Computed values

When ZrCuAl2 (space group R-3m) is calculated with DFT (r2SCAN), the absorption of a small sphere in water (400 to 700 nm) is 12 μm²/μm³ and the absorption of a small sphere in water (700 to 1350 nm) is 4.2 μm²/μm³. When ScZrAg (space group Cmcm) is calculated with DFT (r2SCAN), the absorption of a small sphere in water (400 to 700 nm) is 16 μm²/μm³ and the absorption of a small sphere in water (700 to 1350 nm) is 4.8 μm²/μm³. We ran DFT (r2SCAN) on CaPtZn2 (space group Cmcm) and found that its absorption of a small sphere in water (400 to 700 nm) is 21 μm²/μm³ and its absorption of a small sphere in water (700 to 1350 nm) is 4.2 μm²/μm³. When Mg3Ir4Al7 (space group C2/m) is calculated with DFT (r2SCAN), the absorption of a small sphere in water (400 to 700 nm) is 20 μm²/μm³ and the absorption of a small sphere in water (700 to 1350 nm) is 7.2 μm²/μm³. We ran DFT (r2SCAN) on LaCuAsF (space group P4/nmm) and found that its absorption of a small sphere in water (400 to 700 nm) is 10 μm²/μm³ and its absorption of a small sphere in water (700 to 1350 nm) is 1.3 μm²/μm³. When Mg$_2$Cu$_3$P (space group P6$_3$/mmc) is calculated with DFT (r2SCAN), the absorption of a small sphere in water (400 to 700 nm) is 13 μm²/μm³ and the absorption of a small sphere in water (700 to 1350 nm) is 5.1 μm²/μm³. When ScHfZr4 (space group Immm) is calculated with DFT (r2SCAN), the absorption of a small sphere in water (400 to 700 nm) is 9.9 μm²/μm³ and the absorption of a small sphere in water (700 to 1350 nm) is 5.2 μm²/μm³. When Y$_3$NbN$_4$ (space group Cmmm) is calculated with DFT (r2SCAN), the absorption of a small sphere in water (400 to 700 nm) is 22 μm²/μm³ and the absorption of a small sphere in water (700 to 1350 nm) is 17 μm²/μm³. When La$_5$CTe$_4$ (space group I4) is calculated with r2SCAN+rVV10, the absorption of a small sphere in water (400 to 700 nm) is 9.4 μm²/μm³ and the absorption of a small sphere in water (700 to 1350 nm) is 16 μm²/μm³. We ran DFT (r2SCAN) on LaIrAsF (space group P4/nmm) and found that its absorption of a small sphere in water (400 to 700 nm) is 11 μm²/μm³ and its absorption of a small sphere in water (700 to 1350 nm) is 3.7 μm²/μm³. When Ag4Zn4Al (space group I4/mmm) is calculated with DFT (r2SCAN), the absorption of a small sphere in water (400 to 700 nm) is 12 μm²/μm³ and the absorption of a small sphere in water (700 to 1350 nm) is 2.4 μm²/μm³. We ran DFT (r2SCAN) on La$_2$NiPt$_3$As$_4$ (space group P-4m2) and found that its absorption of a small sphere in water (400 to 700 nm) is 16 μm²/μm³ and its absorption of a small sphere in water (700 to 1350 nm) is 7.4 μm²/μm³. We ran DFT (r2SCAN) on Sc$_2$TaNbGe$_2$ (space group P-4m2) and found that its absorption of a small sphere in water (400 to 700 nm) is 12 μm²/μm³ and its absorption of a small sphere in water (700 to 1350 nm) is 4.7 μm²/μm³. When V$_6$Mo$_5$Ge (space group Immm) is calculated with DFT (r2SCAN), the absorption of a small sphere in water (400 to 700 nm) is 9.3 μm²/μm³ and the absorption of a small sphere in water (700 to 1350 nm) is 3.1 μm²/μm³. We ran r2SCAN+rVV10 on La4SnSe2S (space group Imma) and found that its absorption of a small sphere in water (400 to 700 nm) is 20 μm²/μm³ and its absorption of a small sphere in water (700 to 1350 nm) is 14 μm²/μm³. We ran DFT (r2SCAN) on Ca$_2$Pt$_2$Zn$_3$ (space group C2/m) and found that its absorption of a small sphere in water (400 to 700 nm) is 28 μm²/μm³ and its absorption of a small sphere in water (700 to 1350 nm) is 5.2 μm²/μm³.